Calculations on H$_2$PdZr$_2$ (I4/mmm, tetragonal) with DFT-r2SCAN yield a lattice constant a of 3.220 Å and a lattice constant c of 12.465 Å.
With harmonic transition-state theory on rev-vdW-DF2, we obtain for the CH$_3$CH(CH$_3$)CH(CH$_3$)CH$_3$_ads → CH$_3$CH(CH$_3$)C(CH$_3$)CH$_3$_ads + H_ads step on the Ru/Si-terminated surface of CsCl-type RuSi(110) (remark: this method missed its lab check on barriers; the barrier may be too low, as DFT didn't follow the whole path) a log10 of the forward rate constant in s⁻¹ (200 °C) of -1.4, a log10 of the forward rate constant in s⁻¹ (300 °C) of 1.0, a log10 of the forward rate constant in s⁻¹ (400 °C) of 2.6, a log10 of the backward rate constant in s⁻¹ (300 °C, per site at unit coverages) of 6.6 and a log10 of the reaction probability per collision from the gas (300 °C) of -10.4.
With DFT-r2SCAN, we obtain for an O atom (neighbours Zn at 1.90 Å (which has 3 O), In at 2.09 Å (6 O), Zn at 2.10 Å (4 O), In at 2.47 Å (5 O); 3.44 Å from the defect) at an O vacancy (charge +1; the missing O was bonded to 1 In and 3 Zn; nearest metals In at 2.1 Å, Zn at 2.1 Å, Zn at 2.4 Å, Zn at 3.0 Å and Zn at 3.1 Å) in a-InGaZnO$_4$ at a low density of 4.75 g/cm³ (remark: not checked against measurements; a learned potential made the glass; it may ionize in a larger cell; this form is never the stable one in HSE06) an isotropic ¹⁷O hyperfine coupling of -57.0 MHz, a principal ¹⁷O hyperfine value (smallest in size) of -49.3 MHz, a principal ¹⁷O hyperfine value (middle in size) of -49.5 MHz and a principal ¹⁷O hyperfine value (largest in size) of -72.2 MHz.
Calculations on the reaction Ti(NH3)CpCl3* → Ti(HCl)(NH2)CpCl2* on N/Ti-terminated TiN(100) with harmonic transition-state theory on optB88-vdW//rev-vdW-DF2 (remark: the same calculation in rev-vdW-DF2 missed its lab check on barriers; probably too high; only an estimate, as no saddle converged) yield a log10 of the forward rate constant in s⁻¹ (200 °C) of -14.7, a log10 of the forward rate constant in s⁻¹ (300 °C) of -9.4, a log10 of the forward rate constant in s⁻¹ (400 °C) of -5.7 and a log10 of the backward rate constant in s⁻¹ (300 °C) of -0.4.
Calculations on polar orthorhombic (Pca21) HfO2 with Ce on 6.25% of the cation sites (clamped to the polar phase's (111) plane at -1% biaxial strain, in its own lowest orientation, one quasi-random Hf30Ce2O64 cell) with DFT-PBEsol (remark: not checked against measurements) yield a shortest edge of the pseudocubic cell of 5.031 Å, a middle edge of the pseudocubic cell of 5.060 Å and a longest edge of the pseudocubic cell of 5.220 Å.
With r2SCAN+rVV10, we obtain for one Cl2 molecule in carbon-doped oxide (SiCOH) with one CH3 for every three Si (amorphous Si$_{30}$C$_{10}$O$_{55}$H$_{30}$ model) (at the transition state in the bottleneck of one simulation cell, centered 0.96 Å from the nearest atom of the unperturbed glass, shortest contact Cl···H 2.58 Å) (remark: the glass is a bond-switching model; a lower path may be missing) a harmonic wavenumber of the guest with the glass held still (highest mode) of 550 cm-1, a harmonic wavenumber of the guest with the glass held still (2nd highest mode) of 160 cm-1, a harmonic wavenumber of the guest with the glass held still (3rd highest mode) of 120 cm-1, a harmonic wavenumber of the guest with the glass held still (4th highest mode) of 100 cm-1 and a harmonic wavenumber of the guest with the glass held still (5th highest mode) of 70 cm-1.
With ωB97M-V//ωB97X-D3(BJ), we obtain for the gas-phase release of a singly charged oxygen cation from COBr⁺ to form CBr (remark: not checked against measurements; unsure, as CCSD(T) disagrees) a dissociation energy at 0 K of 13.12 eV.
With DFT-r2SCAN, we obtain for an O atom (bonded to 4 In at 2.10 to 2.30 Å) in In$_2$O$_3$ in the amorphous state (quenched, defect-free, sample ID 1) (remark: such values missed their lab check; a learned potential made the glass) a quadrupole coupling C_Q of ¹⁷O of 3.24 MHz and a field-gradient asymmetry η of 0.23.
With rev-vdW-DF2//r2SCAN+rVV10, we obtain for the reaction SnCl4(g) + H* → SnCl3* + HCl(g) (exchange with a surface group; the two bonds swap partners) at a surface Ge atom on H-covered Ge(110) (1.36 nm² cell) (remark: not checked against measurements) an adsorption energy before reaction (negative if bound) of -0.32 eV, a reaction energy (from the separated reactants to the separated products) of -0.40 eV, a reaction energy (from the separated reactants to the adsorbed products, before desorption) of -0.66 eV and a desorption energy of the gaseous product of 0.26 eV.
Calculations on a freestanding (100)-oriented Hf$_{0.5}$Zr$_{0.5}$O$_2$ thin film 6 cation layers thick, cut from the ferroelectric orthorhombic Pca2_1 phase (polar axis along c, alternating Hf and Zr planes, 3 H$_2$O adsorbed per 26 Å² surface cell on each side) with r2SCAN on r2SCAN+rVV10 geometries (remark: the same calculation in r2SCAN+rVV10 missed its lab check) yield a surface energy (mean of both faces, relative to the crystal and free H2O at 0 K) of -0.51 J/m² and an energy change from the bare film (per H2O taken up, negative if favorable) of -1.119 eV.
Calculations on the Si PKA in silicon (Fd$\bar{3}$m, cubic) (PKA coordinated by 4 Si, 144-atom supercell, 0 K, recoil direction [-0.17 -0.23 1], 39° from the direction to a bonded neighbor, impact parameter 1.5 Å with the Si atom 1.8 Å ahead, single trajectory, PKA energy 20.6 eV) with r2SCAN molecular dynamics (remark: from the last frame, without relaxing) yield a number of vacant Si sites left of 1, a number of atoms left out of place (interstitial, shifted or on another element's site) of 1, a number of atoms that took a like atom's site of 2 and a final distance of the struck atom from its site of 5.2 Å.
With r2SCAN ΔSCF on HSE06 geometries, we obtain for an Al atom (bonded to 4 O at 1.73 to 1.81 Å; 3.1 Å from the defect's centre; 0.9 Å into the amorphous InGaZn4O7 from the interface) at an O vacancy with added 2 H (charge +4; 1.6 Å into the amorphous Al2O3 from the interface) in a stack of amorphous Al2O3 on amorphous InGaZn4O7 (remark: atoms' shifts narrowly missed their lab check; one small model of the interface; includes a wider rearrangement of the stack; atoms move off their sites; the passivant doesn't stay bonded at the defect; the frozen core made Al's shifts 12% off in test molecules; includes this model's interface dipole) a core-level Al 2p binding-energy shift (relative to the mean line inside the amorphous Al2O3 without the defect) of 1.08 eV.
With r2SCAN on HSE06 geometries, we obtain for a F–vacancy defect pair (F$_{\mathrm{O}}$–V$_{\mathrm{Ga}}$) in monoclinic gallium oxide (charge +1, spin 3/2, on the Ga site with 4 O at a mean 1.84 Å and the O site with 3 Ga at a mean 1.91 Å, about Cs symmetry, nucleus: Ga with 6 O at 1.91 to 2.12 Å, 4.51 Å from the atom with the most spin) (remark: the ground state is unsure; the isotropic part lacks core polarization; in a test radical the isotropic part was over 25% off the all-electron value) an isotropic ⁶⁹Ga hyperfine coupling a of -28.9 MHz and an axial ⁶⁹Ga hyperfine coupling b (A∥ = a + 2b) of 0.37 MHz.
With PBEsol on r2SCAN+rVV10 geometries, we obtain for Ta-for-Hf substitution at the (010)-plane 180° ferroelectric domain wall in o-phase (Pca2_1) HfO$_2$ (tetragonal mode in antiphase across the wall, in-register polar layers (Pbca-like), +1 charge state, defect position (0, 0, 0) in nonpolar parent cell units, one defect every 53 Å² of wall) (remark: not checked against measurements; uncorrected for its images' field, which can attract the wall) a binding energy to the wall (positive if they attract) of -0.005 eV and a size of its energy difference between the two domains of 0.000 eV.
With DFT-r2SCAN, we obtain for a B–Hf defect pair (B$_{\mathrm{Si}}$–Hf$_{\mathrm{Si}}$) in β-silicon nitride (charge 0, C1 but nearly Cs symmetry, local vibrational mode: the 3rd highest of 3, mostly of atoms other than the defect's B, in a phonon gap) (remark: may lie within the host's longitudinal optical band) a share of the mode's kinetic energy (on an N 1.57 Å from the defect's B, the lower in share of 2 such) of 0.03.
With r2SCAN+rVV10//rev-vdW-DF2, we obtain for SiBrI$_2$_ads → SiBrI_ads + I_ads on silicon-terminated TaSi$_2$(10$\bar{1}$2) (remark: the same calculation in rev-vdW-DF2 missed its lab check) an activation barrier from the adsorbed reactant of 0.07 eV.
Calculations on the decomposition of surface-bound CH$_3$OH to surface-bound CH$_3$O and H on Rh(111) with 6.0 coadsorbed Cl atoms per nm² (supercell area of 1.01 nm²) with RPBE//rev-vdW-DF2 (remark: not checked against measurements) yield a reaction energy (each species adsorbed separately) of 0.70 eV.
Calculations on polar orthorhombic Hf$_{0.5}$Zr$_{0.5}$O$_2$ (space group 29) with cation-site Sc at 6.25% and compensating O vacancies on 1.56% of the O sublattice (ε = +2% (biaxial), (001) film, Hf$_{15}$Zr$_{15}$Sc$_2$O$_{63}$ SQS supercell, uniform P reversal, spacer and polar layers trading places) with DFT-PBEsol (remark: the same calculation in r2SCAN+rVV10 missed its lab check; real films switch at far lower fields) yield an intrinsic coercive field from the path's steepest slope (forward) of 29.6 MV/cm and an intrinsic coercive field from the path's steepest slope (backward) of 24.9 MV/cm.
Calculations on a single gas-phase pair of neutral F and Cs atoms (pair energy minus the sum of the isolated-atom energies, lowest state found) with scalar-relativistic PBE0 (remark: not checked against measurements) yield an interaction energy (1.8 Å apart) of -2.891 eV and an interaction energy (2 Å apart) of -4.516 eV.
Calculations on a Ti interstitial in t-tellurium (μ$_i$ = μ$_i$(pure element) for every species) with r2SCAN+rVV10 with HSE06 band edges (remark: an unsure finite-size correction; a lower state may be missing; not checked against measurements) yield a formation energy with Fermi level in mid gap of -0.31 eV and a most stable charge with Fermi level in mid gap of 1 e.
With DD-PBE0, we obtain for F on O's site in amorphous In-Zn oxide (In:Zn = 1:2) (at an O site originally bonded to In at 2.11 Å, In at 2.13 Å, In at 2.26 Å, In at 2.32 Å, Fermi level at the conduction band minimum, against ½F2 and ½O2) (remark: a learned potential made the glass; not checked against measurements; one site in one model; the ion has left its site, so it's more like an interstitial near a neutral vacancy; includes a lasting rearrangement of the glass) a formation energy (charge -1) of 0.01 eV.
With optB88-vdW//r2SCAN+rVV10, we obtain for the reaction Ru(tmm)(CO)3 → C7H5O3Ru* + H* (by C-H scission; Ru(tmm)(CO)3 = tricarbonyl(trimethylenemethane)ruthenium) at a full inhibitor layer of bis(dimethylamino)dimethylsilane (bound by SiMe2(NMe2)2 → SiC6H17N2* + ½ H2; 0.7 per nm²) on pristine Co(0001) (surface cell area 1.47 nm²) (remark: not checked against measurements) a transition-state energy (relative to the separated reactants) of -1.39 eV, an activation barrier (from the adsorbed state) of 0.51 eV, a shift of the transition-state energy by the inhibitor (inhibited less uninhibited surface, each at its best site) of 0.58 eV and a reaction energy (from the separated reactants to the adsorbed products) of -1.85 eV.
Calculations on slip by [001] on (110) in NiAl (Pm-3m) (under 3% compressive strain along the plane's normal, counting the work against that constant stress) with DFT-r2SCAN yield a slip vector length of 2.864 Å.
Calculations on MeSO3H adsorbed on dried amorphous SiO2, with strained, exposed Si and 1.4 free OH per nm² (coverage 0.69 per nm², intact) with r2SCAN+rVV10 (remark: this method missed its lab check; one small patch, and a learned potential made the glass; the surface is metastable, as it has a lower form; at best metastable, as a reacted form is lower in r2SCAN+rVV10) yield an adsorption energy (negative if bound) of -1.33 eV.